Simulation summary

- a-InGaZnO4, In atom (neighbours O at 2.06, 2.07, 2.17 and 2.21 Å; nearest metal In at 2.93 Å; 1.86 Å from the defect) with the most spin in its sphere at an O vacancy (charge +1; the missing O was bonded to 2 In and 1 Zn; nearest metals In at 1.9 Å, In at 1.9 Å, Zn at 2.9 Å, Zn at 3.4 Å and Ga at 3.6 Å): r2SCAN (remark: a learned potential made the glass; this form is never the stable one in HSE06) spin-up minus spin-down s-electron count in the atomic PAW sphere 0.074 electrons, p-projected spin density integrated over the atomic PAW sphere 0.077 electrons, net spin of d character in the atom's projector augmented-wave sphere 0.015 electrons